Calculated properties

Au interstitial in a-Ni50Ta50, initially placed in the largest voids and relaxed, averaged over sites / r2SCAN meta-GGA (remark: a learned potential made the glass) / atoms-in-molecules (AIM) charge on Au at the saddle of the easiest diffusion jump: -1.19 e / Bader volume of Au at the transition state of the easiest hop: 20.2 Å³ / Au magnetic moment at the saddle point of the easiest hop: 0 μ_B / first-neighbor distance of Au at the saddle of the hop with the lowest activation energy: 2.49 Å
titanium monosilicide (TiSi) in Pnma, Au_Ti defect / r2SCAN meta-GGA / net Bader charge of gold: -0.75 e / magnetic moment on the Au atom: 0 μ_B / Ω_rel: 4.3 Å³ / closest Au-Si contact: 2.48 Å / closest Au-Ti contact: 3.05 Å